Computed values

We ran r2SCAN+rVV10 on Ca3PbTe4 (Cmmm) and found that its static permittivity that screens a point charge is 17.5.

When K3 P1 S4 (Pnma) is calculated with r2SCAN, the static permittivity that screens a point charge is 7.5.

When F5 Hf1 Rb1 (Cmce) is calculated with r2SCAN, the static permittivity that screens a point charge is 8.0.

We ran r2SCAN on Hf1 O6 Si2 (C2/c) and found that its static permittivity that screens a point charge is 7.0.

We ran r2SCAN+rVV10 on ordered BeTe$_{0.5}$Se$_{0.5}$ (I$\bar{4}$2d) and found that its static permittivity that screens a point charge is 7.9.

We ran r2SCAN on La2 O1 Se2 (P2$_1$/c) and found that its static permittivity that screens a point charge is 20.1.

When Rb1 S3 Sc1 Zn1 (Cmcm) is calculated with r2SCAN+rVV10, the static permittivity that screens a point charge is 11.6.

We ran r2SCAN on Cu1 K2 Nb1 S4 (Fddd) and found that its static permittivity that screens a point charge is 8.0.

We ran r2SCAN+rVV10 on Ga2SiS (I-42d) and found that its static permittivity that screens a point charge is 13.7.

We ran r2SCAN on Cs2AgTaSe4 (Fddd) and found that its static permittivity that screens a point charge is 6.8.

We ran r2SCAN on Ge7 P10 Sr1 (P1) and found that its static permittivity that screens a point charge is 19.7.

When Ca3 Ga2 P4 (C2/c) is calculated with r2SCAN+rVV10, the static permittivity that screens a point charge is 17.6.